Calculated properties

(CH3)3CN/Mo(321), surface cell area 1.67 nm² | RPBE//rev-vdW-DF2 (remark: not checked against measurements) | mean formation energy per adsorbate at 4.2 per nm², referenced to CH4(g), NH3(g) and H2(g) 3.49 eV